Computed values

the aqueous cleavage of the In-O bond of In(OH)2(H2O)-OSi(OH)3 (a cluster model of a silicate of In) by HCl (3 further explicit waters, etchant at 1 mol/L, its parts already together, a path on which the metal first binds the new group) was studied in LC-ωPBE-D3(BJ)/SMD//B3LYP-D4 (remark: this method missed its lab check; the change with temperature is unreliable; the metal has fewer neighbors than in many solids, so may react far more easily than its film; the metal may hold too few waters; ωB97M-V's barriers on metals are below measured ones; forms with a further bridge, which can be much lower, were left out), where its per-bond log10 TST rate (rate in s⁻¹) for 1 M preassociated etchant at T = 80 °C equals 8.4.
The O atom (of those within 4 Å) whose 1s level changes most at an O vacancy holding one H (charge -1; with two electrons trapped on metals) in low-density non-crystalline InGaZnO$_{4}$ (mass density 5.24 g/cm³) was studied in r2SCAN ΔSCF (remark: not checked against measurements; a learned potential made the glass; without the cell's charged background, about 0.2 eV higher per unit of positive charge; some sites may ionize in a larger cell; some sites include a lasting rearrangement of the glass; most sites are probably less stable than at charge +1), where its O 1s ⟨ΔE$_{b}$⟩ over 30 sites (zero at the mean O binding energy of the film without defects) equals -0.22 eV, its lowest O 1s core-level shift among 30 sites, relative to the mean O 1s binding energy of the defect-free film equals -1.00 eV, its O 1s binding energy minus its mean over O atoms in the defect-free film, highest of 30 sites equals 0.81 eV, its average O 1s binding energy of the 3 sites bonded to 1 Ga and 2 Zn minus the average for O in the defect-free film equals 0.13 eV and its average O 1s binding energy of the 4 sites bonded to 2 In and 1 Ga minus the average for O in the defect-free film equals -0.13 eV.
Within r2SCAN+rVV10, an F atom (bonded to Xe) of intact adsorbed XeF2 on bare MgO(100) (coverage 0.71 per nm²) (remark: at best metastable, as a reacted form is lower) is found to have a F–Xe bond length of 1.99 Å and a vertical distance above the highest heavy atom of the adsorbate-free surface of 4.1 Å.
Within r2SCAN+rVV10, a surface Ta atom (bonded to 10 Ta, and to O of the adsorbate; 0.1 Å above the adsorbate-free surface's top heavy atom; one of 4 alike) beside reacted O2 (split into 2 × O (on Ta)) on pristine tantalum (110) substrate (surface coverage 0.81 nm⁻²) (remark: other products may be lower) is found to have a shortest Ta-Ta bond distance of 2.81 Å, a longest Ta–Ta bond of 3.34 Å and a surface–adsorbate Ta–O bond length of 2.04 Å.
Within HSE06 on r2SCAN geometries, an O atom (bonded to 1 In and 2 Ga at 1.83 to 2.17 Å) in In-Ga-Zn oxide (amorphous, 1:2:1 metal atomic ratio) (sample 7, generated by quenching, no defect introduced) (remark: such values missed their lab check; a learned potential made the glass) is found to have a C_Q (e²qQ/h) of ¹⁷O of 5.87 MHz.
One impact of a neutral 25 eV Kr atom on amorphous SiO$_{2}$ with 4.1 Si-CH$_{3}$ per nm² (incident along the normal, on a line that passes 0.98 Å from H 1.2 Å above the top and 1.54 Å from H 1.4 Å above the top, slab at 0 K) was studied in r2SCAN molecular dynamics (remark: not checked against measurements; a longer run might end differently; one trajectory, not a mean; a learned potential made the glass), where its final count N$_{broken}$ of broken slab bonds equals 0.00.
H loss from cyclo[CH(SiH$_{3}$)CHCHCHCH]* to the surface, giving cyclo[CH(SiH$_{2}$)CHCHCHCH]* + H*, on Si/Ti-terminated Ti$_{5}$Si$_{3}$(0001) was studied in rev-vdW-DF2 (remark: the program warned about an electronic state; it probably has a faster way to split), where its length of the breaking Si-H bond in the transition state equals 1.91 Å, its absolute value of the transition-state imaginary frequency, frozen slab equals 209 1/cm and its ΔZPE‡ (forward) equals -0.06 eV.
zinc blende GaN with Ca on 25% of the cation sites and Sn on 25% of the cation sites (stress-free, one quasi-random Ga24Ca12Sn12N48 cell) was studied in DFT (r2SCAN) (remark: not checked against measurements), where its energy difference from the wurtzite phase, E − E$_{wurtzite}$ equals 56.4 meV per formula unit.
SiH3Cl adsorbed on Si-terminated C54-TiSi2(111) precovered with 3.7 N(CH3)2 per nm² (1.36 nm² cell) was studied in r2SCAN+rVV10//rev-vdW-DF2 (remark: the same calculation in rev-vdW-DF2 missed its lab check on clean surfaces; an adsorbed state may be short-lived; it may split as it lands), where its ΔE$_{ads}$ (negative for stable adsorption) equals -0.31 eV.
the surface reaction SiH$_{3}$CH$_{3}$* → SiH$_{2}$CH$_{3}$* + H* over PtSi(011), Si-terminated, axes b < a < c, with a preadsorbed Cl density of 6.3 per nm² (A = 1.58 nm²) was studied in r2SCAN+rVV10//rev-vdW-DF2 (remark: the same calculation in rev-vdW-DF2 missed its lab check on clean surfaces' barriers; the surface itself rearranges; it binds differently on the clean surface), where its transition-state destabilization relative to the clean surface, both energies referenced to the gas (positive = less stable) equals 0.38 eV.
Within r2SCAN on r2SCAN+rVV10 geometries, the reaction Ge-O + HCl → Ge-Cl + H-O of one molecule with one Ge-O bond in GeO$_{2}$ (amorphous) (minimum over the sampled bonds of this type) (remark: barely checked against measurements; a learned potential made the glass; probably about 0.2 eV too low, to judge by coupled cluster on molecules; a higher saddle may lie on the way) is found to have an E$_{TS}$ (vs. free gas + empty glass) of 0.19 eV.
Interstitial vanadium diffusion in cobalt disilicide (Fm$\bar{3}$m) was studied in optB86b-vdW on r2SCAN geometries (remark: not checked against measurements), where its E$_{m}$ (3D) equals 3.20 eV and its solution energy at the highest saddle point, relative to bulk V equals 2.41 eV.
an intermediate of the gas-phase silylation Ir(hfac)(CO)2 + SiH4 → Ir(SiH3)(CO)2 + Hhfac (singlet, whose only reacting bonds are the old Ir-O and the new Ir-Si; Hhfac: hexafluoroacetylacetone (enol), hfac: hexafluoroacetylacetonate) was studied in ωB97X-D3(BJ), where its ΔS(298 K, 1 bar) relative to separated reactants equals -131.2 J/(mol K), its r(Ir–H) for the extra bond linking the two reactants equals 1.61 Å, its Ir-H Mayer bond order (extra bond between the reactants) equals 0.82 and its overall charge on the first reactant's atoms by Hirshfeld (stockholder) partitioning equals 0.09 e.
A surface Ti atom (bonded to H and 5 N; 0.1 Å above the adsorbate-free surface's top heavy atom) beside the adsorbed product of the step N2H4 → NHNH2* + H* (N2H4 dissociates at a bond to H) on pristine TiN(100) (surface coverage 0.86 nm⁻²) was studied in PBEsol ΔSCF on r2SCAN+rVV10 geometries (remark: its lab check passed, but had no case like this; the program warned about the relaxation's electronic state; the product may have lower forms), where its Ti 2p3/2 binding energy shift relative to the substrate peak equals 0.15 eV.
Within DFT (r2SCAN), N replacing O near the interface of an amorphous HfO$_{2}$ layer on amorphous InGaZn$_{4}$O$_{7}$ (0.7 Å from interface 2 in a-HfO$_{2}$, coordinated by 3 Hf) (remark: one site in one model; the defect moves or rebonds away from this site; includes a wider rearrangement of the stack; not converged with the cell's size; its depth differs with its charge; the same calculation in HSE06 missed its lab check) is found to have a (+5/+4) charge transition level above the VBM of amorphous InGaZn$_{4}$O$_{7}$ of 1.07 eV.
A Zn atom (neighbours O at 1.92, 1.98 and 1.99 Å; H at 1.63 Å; nearest metal Zn at 2.71 Å; 1.63 Å from the defect) at an O vacancy holding one H (charge 0; as H on metal; the missing O was bonded to 1 In and 3 Zn; nearest metals Zn at 2.0 Å, Zn at 2.3 Å, Zn at 2.3 Å, In at 2.4 Å and Zn at 2.7 Å) in amorphous indium zinc oxide with an atomic In:Zn ratio of 1:2 was studied in HSE06 on r2SCAN geometries (remark: a learned potential made the glass; it may ionize in a larger cell; this form is never the stable one in HSE06), where its s-orbital spin population in the atom's PAW sphere equals 0.003 electrons, its p-orbital spin population in the atom's PAW sphere equals 0.005 electrons and its d-orbital spin population in the atom's PAW sphere equals 0.001 electrons.
Within BEEF-vdW on rev-vdW-DF2 geometries, an ordered monolayer of the thiol C18H38S (R-SH → RS* + ½ H2, R = octadecyl) on bare tetragonal W2N(001), of the β-Mo2N type (5.46 molecules per nm², 1 per cell) (remark: this kind of calculation missed its lab check; such changes were mostly too negative) is found to have a work function change upon coating of -0.76 eV.
Within LAK with a full core hole on r2SCAN geometries, an O atom (neighbours Ga at 1.86 Å (which has 4 O), Ga at 1.92 Å (5 O), In at 2.05 Å (5 O)) in amorphous indium gallium oxide with an atomic In:Ga ratio of 1:5 (quenched, defect-free, sample ID 1, 1 eV broadening applied, energy calibrant: measured ZnO peak) (remark: such values missed their lab check; a learned potential made the glass) is found to have an E$_{onset}$ (O K-edge, σ = 0.25 Mb) of 531.94 eV, an O K-edge XAS intensity-weighted average energy (IWAE, 528–548 eV) of 538.91 eV, a X-ray absorption peak energy E$_{p}$ (O K edge, 1st of 4 peaks) of 533.1 eV, an E$_{peak}$ (O K-edge XAS, 2nd of 4 peaks) of 536.0 eV, an O K-edge XAS peak energy E$_{peak}$ (3rd of 4) of 537.6 eV and a photon energy of the 4th of 4 absorption maxima at the oxygen K edge of 543.6 eV.
Within DFT (r2SCAN), an O vacancy with one H 2.8 Å away (charge 0; as H on metal; the missing O was bonded to 2 In and 1 Ga; the metals nearest to the vacant site are Ga at 1.8 Å, Ga at 2.3 Å, In at 2.4 Å, Zn at 2.5 Å and In at 2.9 Å) in In-Ga-Zn oxide (amorphous, 4:2:3 metal atomic ratio) (remark: not checked against measurements; a learned potential made the glass; it may ionize in a larger cell; this form is never the stable one in HSE06) is found to have an overall ESR hyperfine broadening from In, Ga and H nuclei (standard deviation σ) of 100.3 mT, an rms width of the whole ESR spectrum from In, Ga and H hyperfine coupling with the dominant nucleus omitted of 19.1 mT and a fractional spin participation ratio in a supercell of approximately 170 atoms of 0.031.
A C-for-Hf substitution (C$_\text{Hf}$) in hafnon (hafnium silicate) was studied in hybrid DFT (HSE06) (remark: a charge may not be stable; the carriers may be the host's own; the host's gap may be too narrow), where its (+/2+) thermodynamic transition level above the valence band edge equals 1.11 eV and its (+/2+) thermodynamic transition level below the conduction band edge equals 6.13 eV.
Within r2SCAN+rVV10//rev-vdW-DF2, HCOO* on cod-precovered Ru(0001) (1.3 cod/nm²) (1.59 nm² cell, cod: 1,5-cyclooctadiene) (remark: the same calculation in rev-vdW-DF2 missed its lab check on clean surfaces; the clean surface's cell may differ in width) is found to have a ΔE$_{ads}$ relative to the clean surface (positive = weaker adsorption) of 0.01 eV.
A vanadium interstitial defect in sinoite (disilicon dinitride oxide) (in the lowest-lying minimum on its diffusion path) was studied in DFT (r2SCAN) (remark: a rival form or path lies close; the supercell may bias an open shell's anisotropy; not checked against measurements), where its lowest principal value of the elastic dipole tensor for q = +2, E$_{F}$ = E$_{VBM}$ (positive = expansive) equals -12.6 eV, its P$_{2}$ (principal elastic dipole components ordered P$_{1}$ ≤ P$_{2}$ ≤ P$_{3}$, positive = expansive), q = +2, E$_{F}$ = E$_{VBM}$ equals -8.2 eV and its maximum eigenvalue of the elastic dipole tensor P$_{ij}$ for q = +2 and E$_{F}$ = E$_{VBM}$ (positive = expansive) equals -4.9 eV.
Within DFT (r2SCAN), tantalum nitride (P$\bar{6}$m2) (WC-type crystal, [0001] compressive loading, cell otherwise free to relax) (remark: past the first instability in r2SCAN) is found to have a true compressive stress at 20% compression of 269.8 GPa.
Within r2SCAN+rVV10, B$_{2}$H$_{6}$ adsorbate on the clean (111) surface of palladium (molecular adsorbate, areal density 0.95 nm⁻²) (remark: at best metastable, as a reacted form is lower in r2SCAN+rVV10) is found to have a surface deformation energy of 0.07 eV, an E$_{def}$(adsorbate) of 0.42 eV, an interaction energy between the distorted adsorbate and distorted surface of -1.40 eV and a dispersion component of the adsorption energy from the nonlocal correlation functional of -0.34 eV.